Simulation summary

* CO2 [Pbcn], -2.25% biaxial strain in the (100) plane: HSE06+D3 calculated direct gap E_g,dir 8.380 eV